We ran ωB97M-V//r2SCAN+rVV10 on a full inhibitor layer of benzoic acid (bound by PhCOOH + NH2* → C7H5O2* + NH3) on NH2/NH-terminated amorphous Si3N4 (4.3 NH2/nm², 4.3 NH/nm²) (1.16 nm² periodic slab, molecular surface concentration 4.3 nm⁻²) (remark: r2SCAN+rVV10 missed its lab check on layers' densities and losses; one patch of a glass that a learned potential made; the slab has a lower form) and found that its mean ΔEr per molecule is -0.89 eV and its reaction energy for returning the most weakly bound molecule to the layer is -0.78 eV.
When the Ru(0001)/β-Si3N4(0001) CSL heterointerface containing Ta (1.58 nm² of interface per solute atom, surface cell ratio 25:3, relative rotation 30°, residual Si3N4 strain 2.6% / 2.6%) is calculated with RPBE (remark: not checked against measurements; an idealized interface, with no sites tried inside the Si3N4), the impurity segregation energy from substitutional solution in bulk ruthenium, energetically most favourable site (negative if bound) is -1.06 eV.
When interstitial H in amorphous InGaZnO4 of low density (5.24 g/cm³) (mean over 3 sites with 1 In + 1 Ga around the hydroxyl's O, Fermi level at the conduction band minimum, against ½H2) is calculated with HSE06 (remark: a learned potential made the glass; not checked against measurements), the defect formation energy, q = +1 is -0.60 eV.
We ran r2SCAN-D4//PBE0-D3(BJ) on the gas-phase reaction SiH3(NsBu2) → SiH2 + HNsBu2 (remark: not checked against measurements) and found that its reaction enthalpy at 298 K is 280.1 kJ/mol.
We ran r2SCAN+rVV10 on MoCl5 adsorbed on a full inhibitor layer of butanoic acid (bound by nPrCOOH + OH* → C4H7O2* + H2O; 3.4 per nm²), less one molecule per cell, on amorphous SiO2 surface with an OH density of 4.1 nm⁻² (A = 1.45 nm² per cell) (remark: one patch of a glass that a learned potential made; the slab has a lower form) and found that its minimum Cl(molecule)–H(surface) distance is 2.55 Å, its shortest distance from the molecule's Mo to an inhibitor's O is 2.16 Å, its Mo height of the precursor above the pristine layer's top heavy atom is -1.8 Å and its adsorbate net charge from Bader analysis is -0.10 e.
We ran LAK + Boltzmann transport with a constant mean free path on Be2Zr (P6/mmm) (at the r2SCAN equilibrium geometry) (remark: not checked against measurements; the lattice has imaginary phonons at 295 K in one or more functionals) and found that its three-axis-averaged transverse orbital Δρ/ρ(0) at Bℓ = 100 T nm (ℓ the mean free path) is 0.27 %, its three-axis-averaged transverse orbital Δρ/ρ(0) at Bℓ = 1000 T nm (ℓ the mean free path) is 12 %, its longitudinal orbital MR (three-axis average, field × mean free path = 100 T nm) is 0.10 % and its longitudinal orbital MR (three-axis average, field × mean free path = 1000 T nm) is 4.0 %.
When a nearest-neighbor F_i–O_N pair in wurtzite gallium(III) nitride (charge +1, spin 1/2, about C1 symmetry, nucleus: Ga with 4 N at 1.95 to 1.96 Å, 2.7 Å from the atom with the most spin) is calculated with DD-PBE0 on HSE06 geometries (remark: this charge is never the stable one), the N↑ − N↓ in the atom's Voronoi cell is -0.001 electrons.
We ran r2SCAN+rVV10 on a tetragonal P4mm BaTiO3(001) slab between two Ni-terminated NiAl(001) contacts held at the same potential (17 cation planes thick, ending in TiO2, CsCl-type NiAl strained to fit the film, abrupt single-domain model, at the interface that the polarization points toward) (remark: not checked against measurements) and found that its number of contacts from film O to electrode Ni, normalized by interface area is 12.7 per nm², its d_min(O_film–Ni_electrode) is 1.89 Å, its mean contact distance between the film's oxygen and the electrode's nickel atoms is 1.89 Å, its number of contacts from film Ti to electrode Ni, normalized by interface area is 25.4 per nm², its d_min(Ti_film–Ni_electrode) is 2.72 Å and its mean contact distance between the film's titanium and the electrode's nickel atoms is 2.72 Å.
When a surface Hf atom (bonded to 6 O, and to F of the adsorbate; 1.2 Å below the adsorbate-free surface's top heavy atom) beside reacted hexafluoroacetylacetone (enol) (split into C5HF6O2 (on Hf) and H (on O)) on bare (-111) surface of monoclinic HfO2 (surface coverage 0.76 nm⁻²) is calculated with HSE06 ΔSCF on r2SCAN+rVV10 geometries (remark: its lab check passed, but had no case like this; other products may be lower; less sure for a transition metal in a compound), the Hf 4f7/2 CLS relative to the substrate component is 0.31 eV.
When a free-standing (001) film of 8 cation layers cut from α-PbO2-type (Pbcn) GeO2 (indexed on a 4.3 × 5.3 × 4.8 Å cell, bare) is calculated with one-shot HSE06 on r2SCAN+rVV10 orbitals and geometries (remark: not checked against measurements), the surface energy per unit area (mean of both faces) is 1.31 J m⁻², the relative energy with respect to the bulk rutile phase (P42/mnm) is 349.2 meV per cation and the bulk energy difference ΔE (parent crystal minus P42/mnm rutile) is 115 meV per cation.
When the reaction SiH2I2(g) → SiH2I* + I* (dissociative adsorption) at two neighbouring rebonded atoms at a step's foot (bare Si and bare Si) on otherwise H-covered Si(001)-2×1 with rebonded SB steps (4.73 nm² cell) is calculated with r2SCAN+rVV10 (remark: this method missed its lab check on barriers), the forward reaction barrier from the adsorbed state is 0.11 eV, the relative energy of the transition state (zero = separated reactants) is -0.49 eV and the energy barrier of the reverse step is 2.35 eV.
When the aqueous hydrolysis of the Si-O bond of SiF3-OSi(NH2)3 (SiON cluster model) assisted by H3PO4 (3 extra explicit H2O, [etchant] = 1 M, associative pathway) is calculated with ωB97M-V/C-PCM//B3LYP-D4 (remark: this method missed its lab check; no saddle was found, so a constrained structure stands in for it), the G(TS1) − G(separated reactants) for Si–O formation at 25 °C is 21.4 kJ/mol.
When the reaction O-H* + O-MoCl4* → (O)2MoCl3* + HCl (later ligand exchange; following O-H* + MoCl5 → O-MoCl4* + HCl; the grafted Mo is bonded to one O of the surface) on (0001)-oriented α-Al2O3 with a hydroxylated surface, 15.3 bridge-bonded OH per nm² (A = 1.37 nm² per surface cell) is calculated with r2SCAN+rVV10, the ZPE correction to the barrier is -0.05 eV.
We ran PBEsol on polar orthorhombic (Pca21) HfO2 with V on 6.25% of the cation sites and N on 3.12% of the anion sites (unstressed, one Hf30V2O62N2 SQS, uniform polarization inversion, polar → tetragonal → reversed polar) (remark: the same calculation in r2SCAN+rVV10 missed its lab check; real films switch at far lower fields) and found that its intrinsic coercive field for forward switching, from the steepest slope of the energy path is 13.3 MV/cm and its backward intrinsic coercive field (maximum-slope estimate from the switching path) is 20.2 MV/cm.
We ran HSE06 on the Σ5 (310)[001] symmetric tilt grain boundary in diamond-cubic C (remark: not checked against measurements) and found that its work of separation, W_sep is 9.29 J m⁻².
We ran PBE0-D3(BJ)//ωB97X-D3(BJ) on the gas-phase dissociative electron attachment e⁻ + RuH2Cl2 → RuH2Cl + Cl⁻ (remark: not checked against measurements; a species has a lower, rearranged form) and found that its reaction threshold energy from thermochemistry at 0 K is 0.31 eV.
We ran r2SCAN on an O atom (bonded to 1 Ga and 2 Zn; 3.79 Å from the defect) at interstitial H (charge -1; as a hydroxyl; nearest metals Zn at 2.4 Å, Zn at 2.5 Å, Ga at 2.5 Å, Ga at 2.8 Å and In at 3.2 Å) in a-In–Ga–Zn–O with cation ratio In:Ga:Zn = 1:1:4 (remark: not checked against measurements; a learned potential made the glass; it may ionize in a larger cell; metals trap two of the electrons, and in HSE06 such forms are almost never as stable as charge +1; includes a lasting rearrangement of the glass; without the cell's charged background, about 0.2 eV higher per unit of positive charge; with the core hole its sign may differ) and found that its ΔEB(O 1s, initial state) with respect to the pristine-film O average is -0.87 eV and its initial-state chemical shift of the O 1s XPS binding energy from the same atom's defect-free value is -0.57 eV.
We ran harmonic transition-state theory on RPBE//rev-vdW-DF2 on the elementary step Nb(CH3)2(ads) + H(ads) → Nb(CH3)(ads) + CH4(ads) on the Si-terminated (10-12) surface of NbSi2 (remark: a bond is so stretched that an adsorbate may be little more than its pieces; the surface itself rearranges; the saddle is only one stage's, and another may be higher; the path may not begin at the reactant's pose; DFT didn't follow the whole path) and found that its log₁₀(k1/s⁻¹), forward step, per site with θ = 1 for each adsorbed reactant, T = 200 °C is 3.2, its log₁₀(k1/s⁻¹), forward step, per site with θ = 1 for each adsorbed reactant, T = 300 °C is 4.9 and its log₁₀(k1/s⁻¹), forward step, per site with θ = 1 for each adsorbed reactant, T = 400 °C is 6.2.
When interstitial C in monoclinic ZrO2 (P21/c) (charge -1, spin 1/2, about C1 symmetry, nucleus: O with 4 Zr at 2.16 to 2.31 Å, 2.69 Å from the atom with the most spin) is calculated with HSE06 (remark: this charge is never the stable one), the l = 1 component of the spin population in the atom's PAW sphere is 0.026 electrons.
We ran r2SCAN on an O atom (bonded to 3 In and 1 Zn; 3.88 Å from the defect) at an O vacancy (charge +2; the missing O was bonded to 2 In and 2 Zn; nearest metals Zn at 2.2 Å, Zn at 2.4 Å, In at 2.5 Å, In at 2.7 Å and Ga at 2.9 Å) in a-In–Ga–Zn–O with cation ratio In:Ga:Zn = 2:1:1 (remark: such values missed their lab check; a learned potential made the glass; includes a lasting rearrangement of the glass) and found that its nuclear quadrupole coupling constant C_Q of ¹⁷O is 1.61 MHz and its quadrupole asymmetry parameter η is 0.70.
We ran r2SCAN-D4/SMD//B3LYP-D4 on the aqueous cleavage of the Ga-N bond of Ga(OH)2(H2O)-NHGa(OH)2(H2O) (a cluster model of GaN) by HBr (3 further explicit waters, etchant at 1 mol/L, its parts already together, a path on which the metal first binds the new group) (remark: this method missed its lab check; includes the metal's uptake of water; the metal may hold too few waters; forms with a further bridge, which can be much lower, were left out) and found that its G_rel of the reactant complex (RC) at 25 °C, with the infinitely separated reactants set to zero is -30.1 kJ/mol, its G(TS1) − G(separated reactants) for Ga–Br formation at 25 °C is -15.4 kJ/mol, its Gibbs energy with respect to the infinitely separated reactants of the intermediate with the bond intact and a new group other than water coordinated to the metal at 25 °C is -47.3 kJ/mol, its free energy of the second transition state (Ga–N bond breaking) relative to the isolated reactants at 25 °C is 9.9 kJ/mol and its ΔGPC relative to isolated reactants (T = 25 °C) is -64.9 kJ/mol.
When the wet-etch step in which HF in water breaks the Ge-O bond of the GeO2 cluster model Ge(OH)2F-OGe(OH)3 (3 extra explicit H2O, [etchant] = 1 M, associative pathway) is calculated with r2SCAN-D4/SMD//B3LYP-D4 (remark: this method missed its lab check; in ωB97M-V/SMD it lies below a neighboring minimum, so is no barrier from that side), the G_rel of the 2nd TS (H transfer, 25 °C, reference: reactants at infinite separation) is -16.7 kJ/mol, the fourth transition-state free energy with respect to infinitely separated reactants (hydrogen transfer, 25 °C) is -7.3 kJ/mol and the TS5 Gibbs free energy w.r.t. reactants at infinite separation (H transfer, 25 °C) is -0.4 kJ/mol.
When cubic SiC (3C, F-43m) doped with 4.5×10²⁰ cm⁻³ As (0.926% of the Si sites) (neutral dopants arranged periodically, fixed undoped r2SCAN cell, without spin-orbit interaction) is calculated with r2SCAN (remark: not checked against measurements), the calculated forbidden energy gap of the dopant-free host is 1.720 eV.
When a-InGaZnO_x (In:Ga:Zn = 2:2:1) is calculated with r2SCAN (remark: a learned potential made the glass; sensitive to soft modes), the ionic part of the static dielectric constant is 8.9.
We ran LAK on r2SCAN geometries on an In atom (bonded to 5 O; 2.65 Å from the defect) at interstitial H (charge +1; as a hydroxyl; nearest metals Zn at 2.3 Å, In at 2.6 Å, In at 2.8 Å, Ga at 2.8 Å and Zn at 3.3 Å) in a-In–Ga–Zn–O with cation ratio In:Ga:Zn = 1:1:2 (remark: such values missed their lab check, which had only other elements; a learned potential made the glass) and found that its quadrupole coupling constant C_Q of ¹¹⁵In is 227 MHz.
When Ir on Zr's site in rock-salt ZrN (Fm-3m) is calculated with PBEsol (remark: a doubtful electronic state; it may have changed its form; not checked against measurements), the formation energy shift under -2% in-plane biaxial strain on (001) is -511 meV and the formation energy shift under +2% in-plane biaxial strain on (001) is 54 meV.
We ran HSE06 on Cu5Pd5B2 (F-43m) (at the r2SCAN equilibrium geometry) and found that its ρ₀λ product (constant mean free path approximation) is 24.5 ×10⁻¹⁶ Ω m².
We ran HSE06 (partly with r2SCAN force constants) + T-matrix and Boltzmann transport on the Ga_Ge defect in diamond-cubic germanium (charge state -1, free-carrier scattering neglected) (remark: the same calculation in r2SCAN missed its lab check on dopants that give free carriers) and found that its κL at 300 K with 1 × 10¹⁷ defects/cm³ is 66.5 W/m-K, its lattice thermal conductivity at 300 K for a defect concentration of 1 × 10¹⁸ cm⁻³ is 66.4 W/m-K, its phononic thermal conductivity at 300 K with 1 × 10¹⁹ defects per cubic centimetre is 66.0 W/m-K, its lattice thermal conductivity (LTC) with 1 × 10^20 defects/cm^3 at T = 300 K is 62.1 W/m-K and its κL at 300 K with 1 × 10²¹ defects/cm³ is 46.2 W/m-K.
When an extra Tl atom in organosilicate glass (SiCOH) with CH2 as a quarter of its bridges (mean over cells' lowest sites) is calculated with r2SCAN (remark: not checked against measurements; the glass is a bond-switching model; a charge between them is left out, as it didn't stay on the guest; inside a band), the (+3/+1) thermodynamic transition level above the valence band edge is -0.12 eV.
We ran r2SCAN on a free-standing 1.28 nm diameter [110] nanowire of Al (Fm-3m) (23 atoms per repeat, 300 K, current along the wire) (remark: not checked against measurements) and found that its ballistic conductance is 23.1 G₀, its ballistic conductance per unit area is 1.38 ×10¹⁵ S/m², its per-area ballistic conductance ratio (G/A)/(G/A)_bulk is 1.01 and its electrical conductivity normalized to the bulk value for the same constant relaxation time is 0.776.
We ran BEEF-vdW on rescaled rev-vdW-DF2 geometries on inward diffusion of H at the stepped Mo(321) surface (1.8 H atoms/nm², from its most stable site up to 2.15 Å deep to that 2.15 to 4.3 Å deep) and found that its overall electronic energy barrier (w/o ZPVE) is 0.21 eV.
When the initial uptake of MoCl5 after the inhibitor aniline (100 Pa; a full layer wherever it stays) on bare Mo(110) versus bare amorphous Al2O3 (precursor partial pressure 10 Pa) is calculated with transition-state theory on rev-vdW-DF2//r2SCAN+rVV10 (no better than guessing on published processes) (remark: this method missed its lab check on sticking probabilities; first steps on ideal surfaces, not a film's selectivity; one patch of a glass that a learned potential made; this approach missed its lab check on selectivity; uptake on bare Al2O3 may be too high), the log10 of the uptake rate on Mo(110) over that on bare Al2O3 (400 °C) is -3.4.